Simulation summary

[rev-vdW-DF2] the reaction Zr(CH2)(CH3)Cp2* → Zr(CH3)Cp2* + CH2* on Al-terminated D023-ZrAl3(110) (remark: the barrier may be too low, as DFT didn't follow the whole path): breaking Zr-C bond distance at the TS = 3.81 angstrom, TS imaginary mode frequency with a frozen slab (absolute value) = 57 cm-1, transition-state net Bader charge of the adsorbate = -1.49 e, zero-point energy correction to the forward activation energy = -0.05 eV